First-principles data

zincblende aluminium phosphide (space group F-43m), F_i, q = -1, defect density 1×10²⁰ cm⁻³, without phonon-carrier scattering
functional: r²SCAN + T-matrix and Boltzmann transport
remark: this method missed its lab check on dopants that give free carriers; the defect's scattering is probably a little low; rough, as an atom is too loosely held to be harmonic
average phonon-defect scattering rate at 1 THz due to force-constant changes only: 0.24 ns⁻¹
average phonon-defect scattering rate at 1.5 THz due to force-constant changes only: 2.8 ns⁻¹
average phonon-defect scattering rate at 2 THz due to force-constant changes only: 160 ns⁻¹
average phonon-defect scattering rate at 3 THz due to force-constant changes only: 94 ns⁻¹
average phonon-defect scattering rate at 4 THz due to force-constant changes only: 110 ns⁻¹
average phonon-defect scattering rate at 6 THz due to force-constant changes only: 60 ns⁻¹

indium gallium zinc oxide (space group R3m), vanadium atom occupying a zinc lattice site, ordered structure, charge state +1, 2 unpaired electrons, free-carrier scattering neglected, defect concentration 1 × 10²⁰ cm⁻³
functional: r²SCAN + T-matrix and Boltzmann transport
remark: this method missed its lab check on dopants that give free carriers; the defect's scattering is probably a little low; leaves out scattering by the defect's spin or reorientation; the real, disordered material conducts heat much less well
average phonon-defect scattering rate at 0.5 THz due to force-constant changes only: 0.0014 ns⁻¹
average phonon-defect scattering rate at 1 THz due to force-constant changes only: 0.034 ns⁻¹
average phonon-defect scattering rate at 1.5 THz due to force-constant changes only: 0.31 ns⁻¹
average phonon-defect scattering rate at 2 THz due to force-constant changes only: 1.1 ns⁻¹
average phonon-defect scattering rate at 3 THz due to force-constant changes only: 19 ns⁻¹
average phonon-defect scattering rate at 4 THz due to force-constant changes only: 15 ns⁻¹

β-gallia (space group C2/m), Pd_Ga, q = +1 defects on Ga(oct) sites at 1E20/cm³, excl. free-carrier scattering
functional: HSE06 (partly with r²SCAN force constants) + T-matrix and Boltzmann transport
remark: the same calculation in r2SCAN missed its lab check on dopants that give free carriers; the defect's scattering is probably a little low
average phonon-defect scattering rate at 1.5 THz due to force-constant changes only: 0.55 ns⁻¹
average phonon-defect scattering rate at 2 THz due to force-constant changes only: 2.4 ns⁻¹
average phonon-defect scattering rate at 3 THz due to force-constant changes only: 9.8 ns⁻¹
average phonon-defect scattering rate at 4 THz due to force-constant changes only: 37 ns⁻¹
average phonon-defect scattering rate at 6 THz due to force-constant changes only: 49 ns⁻¹

3C-silicon carbide (space group F-43m), S_C, q = +1, 1 unpaired spin, defect density 1e20 cm⁻³, without phonon-carrier scattering
functional: HSE06 (partly with r²SCAN force constants) + T-matrix and Boltzmann transport
remark: the same calculation in r2SCAN missed its lab check on dopants that give free carriers; the defect's scattering is probably a little low; leaves out scattering by the defect's spin or reorientation
average phonon-defect scattering rate at 2 THz due to force-constant changes only: 0.048 ns⁻¹
average phonon-defect scattering rate at 3 THz due to force-constant changes only: 0.28 ns⁻¹
average phonon-defect scattering rate at 4 THz due to force-constant changes only: 1.1 ns⁻¹
average phonon-defect scattering rate at 6 THz due to force-constant changes only: 11 ns⁻¹
average phonon-defect scattering rate at 8 THz due to force-constant changes only: 100 ns⁻¹
average phonon-defect scattering rate at 12 THz due to force-constant changes only: 67 ns⁻¹